Calculated properties

compound  symmetry  functional  result
Na6(SO4)2IF  Fm-3m  DFT-r2SCAN  electron density of states mass 0.48 m_e; effective density of conduction states at 300 K 8.4e+18 per cm³; distance to the next conduction band 2.42 eV; hole density of states mass 34 m_e; effective density of valence states at 300 K 5.1e+21 per cm³; distance to the next valence band 0.00 eV
yttrium americium oxide YAm6O12  R-3, #148  DFT-r2SCAN  plasma frequency 0.79 eV; rms Fermi velocity 0.78 ×10⁵ m/s; resistivity times mean free path 67.0 ×10⁻¹⁶ Ω m²; lowest plasma frequency 0.78 eV; highest plasma frequency 0.79 eV; resistivity times mean free path along best axis 61.8 ×10⁻¹⁶ Ω m²
Na3La5Cl18  P-6  r2SCAN+rVV10  hole mass (in the ab plane) 11 m_e; hole mass (along c) 5.3 m_e
scandium gallium nitride Sc7Ga3N2  Cmmm, #65  DFT-r2SCAN  resistivity times mean free path along worst axis 40.6 ×10⁻¹⁶ Ω m²
LaCuGe2  Cmcm  DFT-r2SCAN  interband ε2 (3 eV) 14; interband ε2 (5 eV) 8.5
TiZn2  Fd-3m  DFT-r2SCAN  electrons per atom (filled shells, Ti 3d) 3.2; band centre from the Fermi level (filled shells, Ti 3d) -1.32 eV; electrons per atom (filled shells, Zn 3d) 9.9; band centre from the Fermi level (filled shells, Zn 3d) -7.57 eV
Sc2At3  C2/m, #12  r2SCAN+rVV10  electrons per atom (filled shells, Sc 3d) 1.8; band centre from the valence band top (filled shells, Sc 3d) -1.58 eV; electrons per atom (filled shells, At 6p) 5.3; band centre from the valence band top (filled shells, At 6p) -3.48 eV
intermetallic MgPd6Al8  R-3, #148  DFT-r2SCAN  permittivity at 633 nm (ε1) -2.6; permittivity at 633 nm (ε2) 13